formula  space group  functional  E$_{mix}$ (ref. Sb$_{2}$InSe$_{4}$Cl and Sb$_{2}$InS$_{4}$Cl, both C2/m) [meV atom⁻¹]
triclinic Sb$_{4}$In$_{2}$Se$_{7}$SCl$_{2}$  P1  PBEsol  3.482